Calculations on orthorhombic carbon diselenide (Pbcn, #60) (under an applied pressure of 4 GPa) with LDA (remark: doubtful: it includes the strain energy of another functional's geometry) yield an enthalpy relative to the P42/mnm structure of -26.84 meV/atom.